{"compound": "PtCoMg4Ba2", "space_group": "Amm2", "system": "1 + 1 superlattice", "method": "DFT-PBEsol", "ΔEf [eV atom⁻¹]": -0.20}
{"compound": "Al2PBi", "space_group": "R-3m", "method": "DFT-PBEsol", "ΔEf [eV atom⁻¹]": -0.10}
{"compound": "AgAuNiRhMg4", "space_group": "R-3m", "system": "2 + 2 superlattice", "method": "DFT (r2SCAN)", "ΔEf [eV atom⁻¹]": -0.35}
{"compound": "Pt2NiCo", "space_group": "Pmmm", "system": "4 + 4 superlattice", "method": "PET-OMat-S (machine-learned potential)", "ΔEf [eV atom⁻¹]": -0.10}
{"compound": "GeSeS", "space_group": "Pmmn", "system": "4 + 4 superlattice", "method": "r2SCAN+D3(BJ)", "ΔEf [eV atom⁻¹]": -0.34}
{"compound": "LaAlTe2", "space_group": "Pm", "method": "PET-OMAD-S (machine-learned potential)", "ΔEf [eV atom⁻¹]": -1.00}
{"compound": "AuRbC2", "space_group": "P42/mmc", "method": "DFT-PBEsol", "ΔEf [eV atom⁻¹]": 0.27}
{"compound": "MgMnMo2O8", "space_group": "P2", "system": "1 + 1 superlattice", "method": "DFT-PBEsol", "ΔEf [eV atom⁻¹]": -2.16}
{"compound": "VTiB2", "space_group": "P21/c", "system": "2 + 2 superlattice", "method": "DFT (r2SCAN)", "ΔEf [eV atom⁻¹]": -0.88}
{"compound": "TiCaSb2", "space_group": "R-3m", "method": "hybrid DFT (HSE06)", "remark": "doubtful: it includes the strain energy of another functional's geometry", "ΔEf [eV atom⁻¹]": -0.76}
{"compound": "Au3Pd3Mg2", "space_group": "P21/m", "system": "2 + 2 superlattice", "method": "PET-OMat-S (machine-learned potential)", "ΔEf [eV atom⁻¹]": -0.47}
{"compound": "ordered Ba0.5Sr0.5AuP", "space_group": "I-4m2", "system": "1 + 1 superlattice", "method": "DFT (r2SCAN)", "ΔEf [eV atom⁻¹]": -0.95}
{"compound": "ordered Co3Al0.5Ga0.5", "space_group": "P4/nmm", "system": "2 + 2 superlattice", "method": "DFT (r2SCAN)", "remark": "doubtful", "ΔEf [eV atom⁻¹]": -0.14}
{"compound": "B2 VRu", "space_group": "Pm-3m", "method": "RPA@PBEsol", "remark": "doubtful: it includes the strain energy of another functional's geometry", "ΔEf [eV atom⁻¹]": -0.27}
{"compound": "AlCdZnRh4Ti", "space_group": "P4/mmm", "system": "3 + 3 superlattice", "method": "PET-MAD-S 1.6 (machine-learned potential)", "ΔEf [eV atom⁻¹]": -0.72}
{"compound": "PtIrRh6", "space_group": "P4/mmm", "system": "1 + 1 superlattice", "method": "DFT (LDA)", "remark": "doubtful: it includes the strain energy of another functional's geometry", "ΔEf [eV atom⁻¹]": 0.01}